Calculated properties

| Formula | Symmetry | System | Functional | Remark | Result |
|---|---|---|---|---|---|
| a-Al2O3 functionalized with OH at 7.2 groups/nm² | - | surface Al atom (bonded to 5 O, and to F of the adsorbate; 1.9 Å below the adsorbate-free surface's top heavy atom) beside intact adsorbed TiF4, coverage 0.90 per nm² | r2SCAN ΔSCF on r2SCAN+rVV10 geometries | its lab check passed, but had no case like this; one small patch, and a learned potential made the glass; the surface is metastable, as it has a lower form; partly dissociated, with a bond stretched by over 18%; its calibration, in a metal, may not carry over; a bond of the surface opens | Al 2p3/2 XPS binding energy referred to the vacuum level of the surface before adsorption and calibrated to a single measured peak 79.73 eV |
| clean Co(0001) | - | reaction Hf(NMe2)4 → C8H23HfN4* + H* (by C-H scission; Hf(NMe2)4 = tetrakis(dimethylamido)hafnium) at a full inhibitor layer of bis(dimethylamino)dimethylsilane (bound by SiMe2(NMe2)2 → SiC6H17N2* + ½ H2; 0.7 per nm²), 1.47 nm² cell | r2SCAN+rVV10 | - | Bader charge of the reacting Co atom at the transition state 0.07 e; Bader charge of the reacting C atom at the transition state 0.42 e; Bader charge of the reacting H atom at the transition state -0.26 e |
| Rh in place of one Si atom 1.5 Å below the Si-terminated CoSi2(111) surface | - | - | BEEF-vdW on rescaled rev-vdW-DF2 geometries | the same calculation in rev-vdW-DF2 missed its lab check on pure metals; the thin clean slab is slightly more stable with its upper planes slid | substitutional formation energy E_form (Rh supplied by solid rhodium, Si removed to solid silicon) 0.59 eV; seg. energy (ref. like site at depth 6.1 Å, negative favors this site) 0.29 eV |
| a bilayer of WSSe (Se-W-S from the bottom) on MoSSe (S-Mo-Se from the bottom) in AbA CbC stacking | - | sites lettered from the bottom, anions in capitals, strained to a common lattice | rev-vdW-DF2 | not checked against measurements | electrostatic potential step Δφ across the slab (vacuum above minus below) 55.3 mV; interlayer shear mode (SM) frequency for rigid layers 10.3 cm-1; ω_LBM (rigid layers) 27.1 cm-1 |
| gas-phase dipolar dissociation e⁻ + SnF4(NH3) → SnF4⁻ + NH3⁺ + e⁻ | - | - | PBE0-D3(BJ)//ωB97X-D3(BJ) | not checked against measurements | thermochemical onset at 0 K 8.71 eV |
| α-cristobalite SiO2(101) with 4.9 Q³ silanols/nm² | - | surface O atom (bonded to Si, and to Ru of the adsorbate; 0.2 Å below the adsorbate-free surface's top heavy atom) beside the adsorbed product of the step O-Ru(C5H5)* + H2 → O-RuH* + CpH (earlier: RuCp2 binds at O-H and loses Cp as CpH), coverage 0.61 per nm² | r2SCAN ΔSCF on r2SCAN+rVV10 geometries | its lab check passed, but had no case like this; the product may have lower forms | O 1s XPS binding energy referred to the vacuum level of the surface before adsorption and calibrated to a single measured peak 535.81 eV; binding energy offset of the oxygen 1s photoemission peak from the substrate's own peak -2.17 eV; O 1s XPS shift due to initial-state effects, measured from the substrate's own peak -1.35 eV; final-state component of the O 1s CLS (referenced to the substrate line) -0.82 eV |
| MoSi2 | I4/mmm | C11b structure, in tension along [110], other stresses relaxed | RPBE | past the first instability in r2SCAN | true axial stress σ_t under 27.5% tensile strain 35.6 GPa |
| free-standing ZrO2 slab (parent phase: tetragonal P42/nmc, orientation: (112), cation layers: 8) | - | indexed on a 3.6 × 3.6 × 5.2 Å cell, 1×2 cell, bare | r2SCAN+rVV10 | this method missed its lab check; it may have no barrier to the lower form; only metastable | bulk-referenced out-of-plane strain between cation planes 1 and 2 (labeled from the higher-vacuum-level side) -12.6 %; bulk-referenced out-of-plane strain between cation planes 2 and 3 (labeled from the higher-vacuum-level side) 6.3 %; bulk-referenced out-of-plane strain between cation planes 3 and 4 (labeled from the higher-vacuum-level side) -2.9 %; bulk-referenced out-of-plane strain between cation planes 4 and 5 (labeled from the higher-vacuum-level side) 3.3 %; bulk-referenced out-of-plane strain between cation planes 5 and 6 (labeled from the higher-vacuum-level side) -5.0 %; bulk-referenced out-of-plane strain between cation planes 6 and 7 (labeled from the higher-vacuum-level side) 13.2 % |
| ZnTe | F-43m | extrinsic stacking fault on (111) | LDA on r2SCAN geometries | not checked against measurements | fault energy per unit area 23.0 mJ/m² |
| oxidative addition RhCl(PF3)(g) + HI(g) → RhHClI(PF3)(g) | - | - | ωB97X-D3(BJ) | - | entropy of reaction at 298 K and 1 bar -151.5 J/(mol K); vibrational zero-point term in Δ_rH 11.6 kJ/mol |
| product complex (PC) for the ligand exchange RuCl2(CO)3(g) + Si2H6(g) → RuHCl(CO)3(g) + SiH3SiH2Cl(g) | - | singlet | r2SCAN-D4//ωB97X-D3(BJ) | not checked against measurements | relative enthalpy ΔH at 298 K (isolated reactants taken as zero) -90.1 kJ/mol |
| t-phase Hf0.5Zr0.5O2 (space group P42/nmc) with 3.12 cation% Ga and 3.12 cation% Ta | - | stress-free, one quasi-random Hf15Zr15GaTaO64 cell | DFT (LDA) | not checked against measurements | theoretical VBM–CBM gap (counting any defect levels) 3.8 eV |
| CH3N(CH)CCH2(ads) → CH3N(CH)CCH(ads) + H(ads) on CoAl(110) with mixed Al/Co termination | - | - | RPBE//rev-vdW-DF2 | - | activation barrier relative to the adsorbed reactant 0.41 eV |
| oxygen vacancy (V_O) in amorphous indium gallium zinc oxide with In:Ga:Zn = 1:4:1 | - | 174-atom sample no. 2, Fermi level at the conduction band minimum, against ½O2 | DFT-HSE06 | a learned potential made the glass; not checked against measurements | formation energy of the most favorable site in the +2 charge state 2.98 eV; formation energy of the most favorable site in the 0 charge state 2.68 eV |
| HCHO adsorbed on Ni-terminated δ-Ni2Si(100) (axes b < a < c) | - | - | rev-vdW-DF2 | - | adsorption-induced change in zero-point energy 0.07 eV; net adsorbate charge (Bader partitioning of the electron density) -0.93 e; adsorbate-induced work function change, one adsorbate per 1.05 nm² 0.03 eV; maximum harmonic vibrational wavenumber of the adsorbate 2999 cm-1 |
| tungsten | Im-3m | freestanding 4.04 nm thick membrane with (110) surface orientation, made, 18 atomic layers | RPBE on rescaled r2SCAN geometries | not checked against measurements | E − E_bulk per atom at 0 K 0.156 eV/atom; excess energy normalized by the nominal surface area at 0 K 3.10 J/m2 |
| gas-phase dissociative electron attachment e⁻ + InCl2(NEtMe) → InCl2⁻ + NEtMe | - | - | r2SCAN-D4//ωB97X-D3(BJ) | not checked against measurements | thermochemical onset at 0 K -1.11 eV |
| amorphous InGaZnO_x (In/Ga/Zn molar ratio 5/1/3) | - | Zn atom (bonded to 5 O; 3.95 Å from the defect) at an O vacancy holding one H (charge -1; as H on metal; the missing O was bonded to 1 Ga and 2 Zn; nearest metals Zn at 2.0 Å, Zn at 2.0 Å, Ga at 2.1 Å, In at 2.6 Å and Ga at 3.3 Å) | LAK on r2SCAN geometries | such values missed their lab check; a learned potential made the glass; metals trap two of the electrons, and in HSE06 such forms are almost never as stable as charge +1 | ⁶⁷Zn NQCC (C_Q) 14.6 MHz |
| the gas-phase abstraction SiHCl3 + SiH3 → SiHCl2 + SiH3Cl | - | - | CCSD(T)//ωB97X-D3(BJ) | the same calculation in ωB97M-V missed its lab check on activation energies | H(TS) − H(separated reactants) at 298 K on the doublet (S = 1/2) surface 87.6 kJ/mol |
| clean Cu(111) | - | reaction AlMe3 → AlMe2* + Me* (dissociative adsorption), 0.88 nm² cell | r2SCAN+rVV10 | - | difference in zero-point energy between the transition state and the adsorbed state -0.02 eV; difference in zero-point energy between the transition state and the separated reactants 0.00 eV; ΔE_ZPE of adsorption, prior to reaction 0.02 eV; zero-point energy correction to the reaction energy from the separated reactants to the product 0.00 eV |
| gas-phase dissociative ionization e⁻ + Ti(MeCp)I3 → Ti(MeCp)I2⁺ + I + 2 e⁻ | - | - | PBE0-D3(BJ)//ωB97X-D3(BJ) | not checked against measurements | thermochemical onset at 0 K 9.64 eV |
| amorphous In-Zn oxide (In:Zn = 2:1) | - | O atom (bonded to 3 In; 2.52 Å from the defect) at interstitial H (charge -1; as H on metal; nearest metals In at 1.9 Å, In at 1.9 Å, In at 3.0 Å, In at 3.1 Å and In at 3.4 Å) | DFT-r2SCAN | not checked against measurements; a learned potential made the glass; the structure isn't a minimum in HSE06; usually not the lowest form at this charge; without the cell's charged background, about 0.2 eV higher per unit of positive charge; with the core hole its sign may differ | O 1s binding energy shift without final-state effects, relative to the O average in the defect-free film -0.41 eV; initial-state O 1s core-level shift (CLS) from the same atom's binding energy in the pristine structure -0.22 eV |
| PtAl intermetallic | P213 | freestanding 0.56 nm thick membrane with (111) surface orientation, made, 8 atomic layers, unlike faces with the top one Pt-terminated and cut 0.87 Å above the next Al layer | DFT-r2SCAN | - | DOS at E_F 0.368 states/(eV atom) |
| monoclinic gallium(III) oxide | - | Ni substituting for Ga, on the Ga site with 6 O neighbours at a mean 2.00 Å, net spin 0 μB at charge +1 and 1 μB at charge 0 | DD-r2SCAN | a lower electronic state was found; such values missed their lab check | photoluminescence linewidth at 0 K for recombination of a conduction-band electron with the defect in charge state +1 0.56 eV |